{"formula": "Ga substituted at the W position in non-crystalline W4N", "case": "arithmetic mean over sites", "xc": "r2SCAN", "remark": "a learned potential made the glass", "QTAIM charge of Ga [e]": -0.11, "Bader region volume of the Ga atom [Å³]": 13.9, "atomic magnetic moment of Ga [μB]": 0, "distance from Ga to its nearest neighbor [Å]": 2.51}
{"formula": "titanium monosilicide (TiSi)", "sg": "Pnma, no. 62", "case": "one added atom of gallium, on a Si site, having kicked out the Si atom", "xc": "r2SCAN", "q_Bader(Ga) [e]": -0.64, "Ga magnetic moment [μB]": 0, "V_rel [Å³]": 20.3, "closest Ga-Si contact [Å]": 2.35, "closest Ga-Ti contact [Å]": 2.59}
{"formula": "gallium(III) arsenide (GaAs)", "case": "pair made of a vacancy on the As sublattice and Ga on the As site, defect charge of -1", "xc": "r2SCAN", "Q_Ga (Bader, single atom at r = 1.6 Å from the defect centre) [e]": 0.35, "Q_Ga (Bader, single atom at r = 2.0 Å from the defect centre) [e]": -0.05, "Q_Ga (Bader, single atom at r = 3.0 Å from the defect centre) [e]": 0.46, "mean Bader charge on 2 Ga atoms at 3.1 Å from the defect centre [e]": 0.45, "Q_As (Bader, single atom at r = 3.3 Å from the defect centre) [e]": -0.65, "Q_Ga (Bader, single atom at r = 3.5 Å from the defect centre) [e]": 0.61}
{"formula": "fluorinated β-Ga2O3(010) with 2.9 terminal F/nm² and 8.7 bridging F/nm²", "case": "surface Ga atom (bonded to 3 F and 3 O; 1.5 Å below the adsorbate-free surface's top heavy atom) beside reacted SiMe3Cl (split into C3H9Si (on F) and Cl (on Ga)), adsorption density 0.73 nm⁻²", "xc": "r2SCAN on r2SCAN+rVV10 geometries", "remark": "the surface is metastable, as it has a lower form; other products may be lower", "ground-state partial charge on Ga from Bader analysis [e]": 2.07, "net Bader charge of the core-ionized gallium atom, core-hole charge included [e]": 2.51}
{"formula": "OsAl", "sg": "Pm-3m", "case": "Ga migration by the vacancy mechanism, on Al's site, paired with a vacancy of Al", "xc": "r2SCAN", "Bader atomic charge of gallium in the transition-state configuration [e]": 0.62, "μ(Ga) at the transition state [μB]": 0, "V_rel (saddle point) [Å³]": 1.6, "minimum Ga-Os distance at the transition state [Å]": 2.57, "minimum Ga-Al distance at the transition state [Å]": 2.98}
{"formula": "bare GaN(10-10)", "case": "surface Ga atom (bonded to 3 N, and to F of the adsorbate; 0.1 Å below the adsorbate-free surface's top heavy atom; one of 2 alike) beside the adsorbed product of the step WF6 → WF5* + F*, coverage 1.01 per nm²", "xc": "r2SCAN on r2SCAN+rVV10 geometries", "remark": "the product may have lower forms", "ground-state partial charge on Ga from Bader analysis [e]": 1.66, "net Bader charge of the core-ionized gallium atom, core-hole charge included [e]": 1.98, "highest minus lowest initial-state Ga 2p3/2 core-level shift (CLS) among like atoms [eV]": 0.18}
{"formula": "an extra Ga atom in amorphous SiO2 with one OH group to six Si", "case": "charge +2, mean over cells' lowest sites", "xc": "r2SCAN", "remark": "the glass is a bond-switching model", "QTAIM charge of Ga [e]": 1.46, "total spin moment M_tot [μB]": 1}
{"formula": "ZrSi2", "sg": "Cmcm", "case": "Ga migration by the interstitial mechanism, axes c < a < b", "xc": "r2SCAN", "Bader charge of Ga in the lowest-energy configuration [e]": -0.28, "magnetic moment of Ga in the lowest-energy state [μB]": 0, "defect relaxation volume in the ground state [Å³]": 16.5, "closest Ga-Si contact in the lowest-energy structure [Å]": 2.35, "closest Ga-Zr contact in the lowest-energy structure [Å]": 2.66}
{"formula": "Ta4N3", "sg": "I4/mmm", "case": "Ga migration by the interstitial mechanism, vacancy-ordered rock-salt structure", "xc": "r2SCAN", "Bader charge of Ga in the lowest-energy configuration [e]": -1.03, "magnetic moment of Ga in the lowest-energy state [μB]": 0, "defect relaxation volume in the ground state [Å³]": 14.2, "closest Ga-Ta contact in the lowest-energy structure [Å]": 2.35}
{"formula": "tungsten carbide (WC)", "sg": "P-6m2, no. 187", "case": "Ga substituting for C", "xc": "r2SCAN", "q_Bader(Ga) [e]": -0.30, "Ga magnetic moment [μB]": 0, "V_rel [Å³]": 11.2, "closest Ga-W contact [Å]": 2.33, "closest Ga-C contact [Å]": 2.85}
{"formula": "Si0.5Ge0.5(100)-(2×1), with one H on each dimer atom", "case": "Ga atom (in C2H6Ga; bonded to 2 C, and to Si of the surface) of the adsorbed product of the step Si-H* + GaMe3 → Si-GaMe2* + CH4, coverage 0.82 per nm²", "xc": "r2SCAN on r2SCAN+rVV10 geometries", "remark": "one random arrangement of the alloy; the product may have lower forms", "ground-state partial charge on Ga from Bader analysis [e]": 0.96, "net Bader charge of the core-ionized gallium atom, core-hole charge included [e]": 0.86, "adsorbate Bader electron gain in the core-hole state (overstates charge transfer)": 0.75}
{"formula": "molybdenum mononitride (MoN)", "sg": "Pnma, no. 62", "case": "Ga diffusing by the vacancy mechanism, Mo-site substitution plus Mo vacancy, b < c < a cell convention", "xc": "r2SCAN", "remark": "a structure wasn't relaxed in its final electronic state", "Bader charge of Ga in the lowest-energy configuration [e]": 1.62, "magnetic moment of Ga in the lowest-energy state [μB]": 0, "defect relaxation volume in the ground state [Å³]": -1.5, "closest Ga-N contact in the lowest-energy structure [Å]": 1.82}